Computed values

Task: estimate the LDA result for a neutral Se vacancy (5-fold site) in monoclinic potassium triselenide (K$_{2}$Se$_{3}$) (Cc, monoclinic) (K-rich limit, 30-atom supercell).
Answer: defect formation energy -0.34 eV

Task: estimate the r²SCAN result for a (010) slab of monoclinic ordered Ga$_{0.5}$Al$_{0.5}$Sb (Cm, monoclinic) (thickness t = 8.4 Å).
Answer: density of states within about 0.2 eV of the Fermi level 0.417 states/eV per atom

Q: What does GGA-PBE give for a (0001) slab of α-cobalt (thickness t = 10.1 Å)?
A: The net moment is 1.69 μB/atom.

Q: What does LDA give for a (100) slab of tetragonal digallium pentatelluride (Ga$_{2}$Te$_{5}$) (I4/m, tetragonal) (thickness t = 11.8 Å)?
A: The ionization energy is 5.61 eV.